Crystal, Symmetry, Case, Theory, Remark, Result
TaTiC, P3m1, -, DFT-PBEsol, doubtful, intraband plasma energy for polarisation parallel to the c axis 4.418 eV
MnFe2Co, P3m1, -, DFT-PBE, -, intraband plasma energy for polarisation parallel to the c axis 4.650 eV; ⟨ρλ⟩ (orientational average) 5.534 10⁻¹⁶ Ω m²; resistivity–mean free path product in the basal plane 4.907 10⁻¹⁶ Ω m²; ρ0 × λ (∥ c) 7.435 10⁻¹⁶ Ω m²
rhombohedral Bi, R-3m, at 6 GPa, PW91, -, intraband plasma energy for polarisation parallel to the c axis 2.216 eV
Au2CoIn, P3m1, on the lattice of Au2AgIn, DFT-PBEsol, -, intraband plasma energy for polarisation parallel to the c axis 4.747 eV; ⟨ρλ⟩ (orientational average) 13.01 10⁻¹⁶ Ω m²; resistivity–mean free path product in the basal plane 11.96 10⁻¹⁶ Ω m²; ρ0 × λ (∥ c) 15.77 10⁻¹⁶ Ω m²
Cu2CoNi, I-4m2, -, DFT-PBEsol, -, intraband plasma energy for polarisation parallel to the c axis 5.769 eV; ⟨ρλ⟩ (orientational average) 7.331 10⁻¹⁶ Ω m²; resistivity–mean free path product in the basal plane 7.147 10⁻¹⁶ Ω m²; ρ0 × λ (∥ c) 7.729 10⁻¹⁶ Ω m²
CoAg, P-3m1, at the lattice parameters of CoCu, DFT-PBE, -, intraband plasma energy for polarisation parallel to the c axis 5.889 eV; ⟨ρλ⟩ (orientational average) 8.125 10⁻¹⁶ Ω m²; resistivity–mean free path product in the basal plane 7.072 10⁻¹⁶ Ω m²; ρ0 × λ (∥ c) 11.57 10⁻¹⁶ Ω m²
Co2AlCu, P-6m2, on the lattice of Co2NiCu, DFT-PBE, -, intraband plasma energy for polarisation parallel to the c axis 4.926 eV; ⟨ρλ⟩ (orientational average) 7.528 10⁻¹⁶ Ω m²; resistivity–mean free path product in the basal plane 7.116 10⁻¹⁶ Ω m²; ρ0 × λ (∥ c) 8.513 10⁻¹⁶ Ω m²
CrTiCN, R3m, -, DFT-PBE, -, intraband plasma energy for polarisation parallel to the c axis 5.282 eV; ⟨ρλ⟩ (orientational average) 9.014 10⁻¹⁶ Ω m²; resistivity–mean free path product in the basal plane 10.52 10⁻¹⁶ Ω m²; ρ0 × λ (∥ c) 7.006 10⁻¹⁶ Ω m²
FePt2Li, P4/mmm, at the lattice parameters of FePt2Ni, DFT-PBEsol, -, intraband plasma energy for polarisation parallel to the c axis 5.926 eV; ⟨ρλ⟩ (orientational average) 8.810 10⁻¹⁶ Ω m²; resistivity–mean free path product in the basal plane 9.238 10⁻¹⁶ Ω m²; ρ0 × λ (∥ c) 8.063 10⁻¹⁶ Ω m²
Co2NiCu, P-6m2, -, DFT-PBE, -, intraband plasma energy for polarisation parallel to the c axis 5.385 eV; ⟨ρλ⟩ (orientational average) 7.133 10⁻¹⁶ Ω m²; resistivity–mean free path product in the basal plane 6.280 10⁻¹⁶ Ω m²; ρ0 × λ (∥ c) 9.790 10⁻¹⁶ Ω m²
VSe2, P-3m1, -, PBE+D3(BJ), doubtful, intraband plasma energy for polarisation parallel to the c axis 2.327 eV; ρ0 × λ (∥ c) 31.31 10⁻¹⁶ Ω m²
NbCo2Mo, P4mm, at the lattice parameters of NbW2Mo, DFT-PBEsol, -, intraband plasma energy for polarisation parallel to the c axis 3.144 eV; ⟨ρλ⟩ (orientational average) 11.45 10⁻¹⁶ Ω m²; resistivity–mean free path product in the basal plane 9.710 10⁻¹⁶ Ω m²; ρ0 × λ (∥ c) 17.81 10⁻¹⁶ Ω m²
NiPt, R-3m, -, DFT-PBE, -, intraband plasma energy for polarisation parallel to the c axis 5.560 eV; ⟨ρλ⟩ (orientational average) 5.732 10⁻¹⁶ Ω m²; resistivity–mean free path product in the basal plane 5.196 10⁻¹⁶ Ω m²; ρ0 × λ (∥ c) 7.224 10⁻¹⁶ Ω m²
CoPd, R-3m, -, DFT-PBE, -, intraband plasma energy for polarisation parallel to the c axis 5.132 eV; ⟨ρλ⟩ (orientational average) 7.032 10⁻¹⁶ Ω m²; resistivity–mean free path product in the basal plane 5.732 10⁻¹⁶ Ω m²; ρ0 × λ (∥ c) 12.87 10⁻¹⁶ Ω m²
NiRhCo2, R-3m, at the lattice parameters of IrRhCo2, DFT-PBE, -, intraband plasma energy for polarisation parallel to the c axis 5.287 eV; ⟨ρλ⟩ (orientational average) 5.875 10⁻¹⁶ Ω m²; resistivity–mean free path product in the basal plane 5.239 10⁻¹⁶ Ω m²; ρ0 × λ (∥ c) 7.755 10⁻¹⁶ Ω m²
Co3Fe, P-6m2, -, DFT-PBE, -, intraband plasma energy for polarisation parallel to the c axis 5.395 eV; ⟨ρλ⟩ (orientational average) 7.377 10⁻¹⁶ Ω m²; resistivity–mean free path product in the basal plane 7.477 10⁻¹⁶ Ω m²; ρ0 × λ (∥ c) 7.184 10⁻¹⁶ Ω m²